tetragonal AgIn2NaTe4 (I-4) by r2SCAN+rVV10 → computed electronic band gap 1.06 eV
RbCuTiTe3 (P21/m) by HSE06 → computed electronic band gap 0.28 eV
WZ AlAs by HSEsol → computed electronic band gap 2.33 eV [experiment: AlAs (F-43m): band gap 2.16 eV (approximate)]
rhombohedral La5Na3Sb6 (R3) by HSE06 → computed electronic band gap 0.67 eV